Calculated properties

RPBE run on InMg3N (Pm-3m), (100) surface plane finished: adsorption energy of H by RPBE = -0.29 eV
HSE06 run on ordered In1.5Ga0.5O3 (R-3) finished: volume = 12.2 Å³/atom
RPBE run on B2Pd13 (P-1), (01-1) surface plane finished: work function = 4.40 eV
PBEsol run on Ag3Mg5 (I4/mcm) finished: formation energy = -0.19 eV/atom
r2SCAN, against HSE06's band edges run on Ag3Cu3P2S8 (P1), Mn_Ag finished: defect's donor level, below the conduction-band bottom = 0.66 eV, defect's acceptor level, above the valence-band top = 2.12 eV, defect's deepest level, from the nearer band edge = 0.66 eV
HSE06 run on CaO8Zn7 (P3m1) finished: density = 5.19 g/cm³, energy above competing phases = 35 meV/atom
r2SCAN run on MgRh2Ge (Fm-3m) finished: bulk modulus = 183 GPa
HSE06 run on jadeite (AlNaO6Si2) finished: calculated band gap = 7.52 eV